Simulation summary

Mg6TeSeO12 (space group R-3) / GGA-PBE (remark: doubtful: it includes the strain energy of another functional's geometry) / energy of mixing ΔE_mix (reference states: Mg3TeO6 and Mg3SeO6, both in space group R-3) 11.08 meV atom⁻¹